First-principles data

RbLiBa2Th4CO3F12 (Cmmm); hybrid DFT (HSE06); strongest infrared line in HSE06 353 cm⁻¹; strength of the strongest infrared line in HSE06 1812 km/mol per formula unit; strength per volume of all the infrared lines in HSE06 33.60 km/mol per Å³; share of the strongest infrared line in the strength of all, in HSE06 15 %; highest vibration at Γ, without the longitudinal shift, in HSE06 696 cm⁻¹
MgZr<sub>2</sub>O<sub>5</sub> (Cmcm, No. 63); hybrid DFT (HSE06); strongest infrared line in HSE06 534 cm⁻¹; strength of the strongest infrared line in HSE06 1530 km/mol per formula unit; strength per volume of all the infrared lines in HSE06 76.83 km/mol per Å³; share of the strongest infrared line in the strength of all, in HSE06 19 %; highest vibration at Γ, without the longitudinal shift, in HSE06 736 cm⁻¹